{"formula": "ruthenium aluminide", "sg": "Pm-3m", "case": "unsupported nanowire of diameter 0.57 nm with its axis along [111], made, 10 atoms per repeat, as Al5Ru5", "xc": "PBEsol on rescaled r2SCAN geometries", "g(E_F), electronic density of states per atom at the Fermi level [states/(eV atom)]": 1.06}
{"formula": "CoSi2", "sg": "Fm-3m", "case": "randomly placed Ge atoms on Si sites, 12.1 per 100 lattice sites, or 18% of the Si sites", "xc": "LDA on PBEsol geometries", "g(E_F), electronic density of states per atom at the Fermi level [states/(eV atom)]": 0.33}